Simulation summary

We ran r²SCAN on the nickel manganese silicide Ni2MnSi (No. 225) and found that its incompressibility is 194 GPa.
When the yttrium indium sulfide YInS3 (No. 62) is calculated with r²SCAN, the incompressibility is 77 GPa.
We ran r2SCAN+U on the vanadium oxide V9O17 (No. 2) and found that its incompressibility is 214 GPa.
When the rubidium silver telluride RbAg2Te2 (No. 139) is calculated with r2SCAN+rVV10, the incompressibility is 29 GPa.
We ran r²SCAN on L12 Au3Ag (No. 221) and found that its incompressibility is 140 GPa.
We ran r²SCAN on TaNb12In3 (Fm-3) and found that its incompressibility is 164 GPa.
When SnCaGeO5 (No. 2) is calculated with r²SCAN, the incompressibility is 115 GPa.
When LuCoO3 perovskite (Pnma) is calculated with r²SCAN, the incompressibility is 231 GPa.
We ran r2SCAN+rVV10 on DyAlO3 (Pnma) and found that its incompressibility is 218 GPa.
When Cd2Pt3O8 (C2/m) is calculated with r2SCAN+U, the incompressibility is 136 GPa.
When Sc5Si2Bi2 (Cmce) is calculated with r²SCAN, the incompressibility is 73 GPa.
We ran r2SCAN+D4 on SbF3 (No. 40) and found that its incompressibility is 20 GPa.
When NbICl3 (No. 71) is calculated with r2SCAN+rVV10, the incompressibility is 17 GPa.
We ran r²SCAN on Zr3Rh intermetallic (No. 121) and found that its incompressibility is 116 GPa.
When the strontium iron nitride Sr2FeN2 (No. 2) is calculated with r²SCAN, the incompressibility is 74 GPa.
When the copper magnesium gallium selenide CuMg2GaSe4 (No. 121) is calculated with r2SCAN+rVV10, the incompressibility is 60 GPa.